| formula | space group | case | method | result |
|---|---|---|---|---|
| Rb2PbF2Cl2 | I4/mmm | lattice parameters set to Cs2PbF2Cl2 values | HSE06 hybrid DFT | average distance from each atom to its closest neighbor 2.884 Å; ⟨d_NN⟩ (Rb site, 9-fold coordination) 3.491 Å |
| hexagonal close-packed titanium | - | -2.4% [1-100] uniaxial strain, lateral dimensions fixed | HSE06 hybrid DFT | density of states within about 0.2 eV of the Fermi energy 0.548 states/eV per atom; average Fermi velocity 4.262 10⁵ m/s |